cubic CaF2 (Fm-3m, #225), Ti interstitial migration, path: the lowest for long-range travel, charge +2
functional: GGA-PBEsol
remark: the supercell may bias an open shell's anisotropy; not checked against measurements
strain derivative of the migration barrier for biaxial strain in the (001) plane (tensile positive), minimum over orientations: -139 meV/%
dE_m/dε for in-plane biaxial strain, (001) plane (ε > 0 in tension, max. over orientations): -55 meV/%
smallest signed change in migration barrier per unit tensile strain over all orientations, uniaxial stress along [110]: -100 meV/%
upper limit over orientations of the slope of hopping barrier versus tensile strain, uniaxial loading along [110]: 57 meV/%

alpha-Al2O3 (R-3c), V migration by the interstitial mechanism, path: the lowest for long-range travel along one line, charge +2
functional: GGA-PBEsol
remark: the supercell may bias an open shell's anisotropy; not checked against measurements
rate of change of the diffusion barrier with equibiaxial tensile strain in the (001) plane: -119 meV/%
smallest signed change in migration barrier per unit tensile strain over all orientations, uniaxial stress along [100]: -67 meV/%
upper limit over orientations of the slope of hopping barrier versus tensile strain, uniaxial loading along [100]: -20 meV/%

tetragonal rutile SnO2, Mn interstitial migration, path: the lowest for long-range travel along one line, charge +2
functional: HSE
remark: the supercell may bias an open shell's anisotropy; not checked against measurements
rate of change of the diffusion barrier with equibiaxial tensile strain in the (001) plane: -4 meV/%
slope of the hopping barrier versus tensile strain for uniaxial loading along [100]: -1 meV/%

quartz-type GeO2, Cr interstitial migration, path: the lowest for long-range travel along one line, charge +3
functional: GGA-PBEsol
remark: a rival form or path lies close; the supercell may bias an open shell's anisotropy; not checked against measurements
rate of change of the diffusion barrier with equibiaxial tensile strain in the (001) plane: -18 meV/%
smallest signed change in migration barrier per unit tensile strain over all orientations, uniaxial stress along [100]: -16 meV/%
upper limit over orientations of the slope of hopping barrier versus tensile strain, uniaxial loading along [100]: 1 meV/%